Calculated properties

r²SCAN predicts that MgZnO₂ (space group 26, Pmc2₁) with an Ce concentration of 6.6×10²⁰ cm⁻³ on Mg sites (3.12% of them) (ordered-alloy model, periodic arrangement of neutral dopant atoms, cell size and shape as in the undoped r2SCAN bulk) (remark: not checked against measurements) has a shift of the Fermi level relative to the conduction band edge due to spin-orbit coupling (rigid-band undoped host, same electron count) of 0.000 eV.
r2SCAN on r2SCAN+rVV10 geometries predicts that Cl_S-doped HfS₂ (P-3m1) at 2.08% site fraction, 6.2×10²⁰ Cl/cm³ (layered crystal in bulk form, ordered neutral dopants, lattice vectors from the r2SCAN+rVV10-relaxed undoped crystal) (remark: not checked against measurements) has a shift of the Fermi level relative to the conduction band edge due to spin-orbit coupling (rigid-band undoped host, same electron count) of 0.000 eV.
r²SCAN predicts that diamond (space group Fd-3m) doped with 3.12 at.% substitutional boron on carbon sites (5.5×10²¹ atoms/cm³) (periodic charge-neutral doping, pristine r2SCAN lattice constants) (remark: not checked against measurements) has a SOC-induced change in E_VBM − EF (undoped host, rigid-band approximation, same hole concentration) of 0.004 eV.
r²SCAN gives Zn₂SnO₄ (P₄₁₂₂) with 3.12% of the Zn atoms replaced by Ga (7.7×10²⁰ cm⁻³) (ordered neutral dopants, site coordinated by 6 O, undoped-host r2SCAN lattice, point symmetry 2) (remark: not checked against measurements; another form is close in energy, and other methods may prefer it) a shift of the Fermi level relative to the conduction band edge due to spin-orbit coupling (rigid-band undoped host, same electron count) of 0.000 eV.
r²SCAN predicts that Si₃Ge:Zn (P-4m2, [Zn] = 7.5×10²⁰ cm⁻³, 6.25% of Ge sites) (ordered-alloy model, periodic arrangement of neutral dopant atoms, cell size and shape as in the undoped r2SCAN bulk) (remark: not checked against measurements) has a SOC-induced change in E_VBM − EF (undoped host, rigid-band approximation, same hole concentration) of 0.037 eV.
r²SCAN predicts that ZnTe (F-43m) with As on 3.12% of the Te sites (5.6×10²⁰ cm⁻³) (periodic array of neutral dopants, at the undoped r2SCAN+rVV10 lattice) (remark: not checked against measurements) has a SOC-induced change in E_VBM − EF (undoped host, rigid-band approximation, same hole concentration) of 0.132 eV.
r²SCAN predicts that MgZnO₂ (Pmc21) with Al replacing 6.25% of the Mg atoms, i.e. 1.3×10²¹ Al atoms per cm³ (ordered-alloy model, periodic arrangement of neutral dopant atoms, cell size and shape as in the undoped r2SCAN bulk) (remark: not checked against measurements) has a shift of the Fermi level relative to the conduction band edge due to spin-orbit coupling (rigid-band undoped host, same electron count) of 0.000 eV.